Computed values

We ran r²SCAN on monoclinic Y₃MnCo₃ [C2/m, No. 12] and found that its mean Bader basin volume (Y) is 17.1 Å³, its mean Bader basin volume (Mn) is 17.1 Å³ and its mean Bader basin volume (Co) is 23.0 Å³.
We ran r²SCAN on monoclinic SnP₂O₆ [Cc, No. 9] and found that its energy above hull is 27 meV/atom, its cohesive energy is 5.12 eV/atom, its density is 3.00 g/cm³ and its formation energy with spin-orbit coupling is -2.106 eV/atom. In experiments on SnP2O6 (amorphous), the density is 3.38 g/cm³ (296 K).
When triclinic C₁₄H₁₂BrNO [P1̄, No. 2] is calculated with r2SCAN+rVV10, the elastic constant (C44) is 3.5 GPa, the elastic constant (C55) is 7.0 GPa, the elastic constant (C66) is 5.1 GPa, the elastic constant (C14) is 0.8 GPa, the elastic constant (C15) is 0.3 GPa and the elastic constant (C16) is 2.6 GPa.
When monoclinic CuGa₅ [P2₁/m, No. 11] is calculated with r²SCAN, the permittivity at 633 nm (ε1) is -13 and the permittivity at 633 nm (ε2) is 34.
When orthorhombic K₃In₂Sb₃ [Cmcm, No. 63] is calculated with r2SCAN+rVV10, the band centre from the valence band top (filled shells, Sb 5s) is -8.88 eV, the electrons per atom (filled shells, Sb 5p) is 3.9 and the band centre from the valence band top (filled shells, Sb 5p) is -2.02 eV.
We ran r2SCAN+rVV10 on orthorhombic Ba₂GaN [Pnma, No. 62] and found that its volume is 28.4 Å³/atom.
We ran r2SCAN+U+rVV10 on rhombohedral NiS₂O₆ [R3, No. 146] and found that its elastic constant (C11) is 96.8 GPa, its elastic constant (C12) is 18.6 GPa, its elastic constant (C13) is 1.4 GPa, its elastic constant (C33) is 42.5 GPa, its elastic constant (C44) is 6.5 GPa and its elastic constant (C14) is -0.8 GPa.
When Sb-121 Moessbauer spectrometry of rhombohedral Ti₃VSb₂(PO₄)₆ [R3, No. 146] is calculated with r²SCAN, the mean isomer shift against InSb is -8.70 mm/s.
When tetragonal Ti₂Ta₂Pt [I4/mmm, No. 139] is calculated with r²SCAN, the mean Bader basin volume (Ti) is 10.6 Å³, the mean Bader basin volume (Ta) is 19.4 Å³ and the mean Bader basin volume (Pt) is 23.5 Å³.
We ran r²SCAN on Sn-119 Moessbauer spectrometry of orthorhombic Sn₃GeO₈ [Immm, No. 71] and found that its mean isomer shift against CaSnO3 or SnO2 is 0.04 mm/s.
We ran r²SCAN on monoclinic NaNiMnTe₃ [P2₁/m, No. 11] and found that its states at the Fermi level per eV per atom of its element (Ni 3d) is 0.68, its states at the Fermi level per eV per atom of its element (Mn 3d) is 0.22, its states at the Fermi level per eV per atom of its element (Te 5s) is 0.009 and its states at the Fermi level per eV per atom of its element (Te 5p) is 0.50.
When monoclinic Pd₂AsSe [P2₁/c, No. 14] is calculated with r²SCAN, the electrons per atom (filled shells, Se 4p) is 4.4 and the band centre from the Fermi level (filled shells, Se 4p) is -3.90 eV.
We ran HSE on tetragonal SrOs₂P₂ [I4/mmm, No. 139] and found that its calculated band gap is 0.00 eV.
We ran r²SCAN on La3B2N4 [Immm] and found that its field gradient Vzz (B) is 2.23 ×10²¹ V/m², its field gradient's asymmetry (B) is 0.07, its quadrupole coupling size (B) is 2.19 MHz, its highest NQR line (B) is 1.09 MHz, its field gradient Vzz (N) is 2.45 ×10²¹ V/m² and its field gradient's asymmetry (N) is 0.52.
We ran r2SCAN+rVV10 on monoclinic Cs₃TmSc₂Te₆ [C2/m, No. 12] and found that its mean electron mass is 0.56 m_e.
We ran r²SCAN on melilite-type Ca₂ZnGe₂O₇ and found that its mean electron mass is 0.43 m_e.